Calculated properties

1. CH3 on a (2×2)-O overlayer at fcc hollows on Ir(111), θ_O = 1/4 ML, intact molecule, surface coverage 0.98 nm^-2: RPBE length of the shortest adsorbate-to-surface C-Ir bond 2.13 angstrom
2. Al(CH3)Cl(ads) on NiAl(110) with Al/Ni termination: r²SCAN+rVV10//rev-vdW-DF2 (remark: the same calculation in rev-vdW-DF2 missed its lab check) formation energy ΔE_f with respect to solid aluminum and gaseous CH4, HCl and H2 -1.89 eV